With r2SCAN+rVV10, we obtain for the Wulff shape of α-PbO2-type (Pbcn) GeO2 (bare, built from the faces (001), (100), (110)) (remark: not checked against measurements) an area share of the (110) faces of 65 %, an area share of the (001) faces of 33 % and an area share of the (100) faces of 2 %.